Computed values

RuBiSb (space group P2$_1$/c), (1 0 0) face, d$_{slab}$ = 11.4 Å by HSE06 => computed band gap 0.0 eV
CuHg2AlTe3Se (space group Pc) by LDA (remark: doubtful: it includes the strain energy of another functional's geometry) => formation energy -0.2 eV/atom
Na2RuF6 (space group P-31m), Mg dopant on a Na site, 1 in 6 by BEEF-vdW (remark: doubtful: it includes the strain energy of another functional's geometry) => substitution energy -1.9 eV
K$_2$NaGaAs$_2$, (010) slab, film thickness ~7 Å by HISS => electron affinity 1.1 eV
HfTi$_5$Nb$_2$N$_8$ (space group I4/mmm) by optB86b-vdW => density of states within about 0.4 eV of the Fermi level 0.461 states/eV per atom
VTeI (space group P2$_1$/m) by rev-vdW-DF2 => volume 28 Å³/atom
bismuth orthoborate (BiBO$_3$) (space group P2$_1$/c), (1 0 0) face, d$_{slab}$ = 12.4 Å by PBEsol+D3(BJ) (remark: doubtful: it includes the strain energy of another functional's geometry) => surface energy 0.6 J/m2
InAlP$_2$ (space group Pmm2), neutral copper interstitial defect, 24-atom host supercell, chemical potentials taken from the elemental phases by HSE06 (remark: doubtful: it includes the strain energy of another functional's geometry) => formation energy 2.0 eV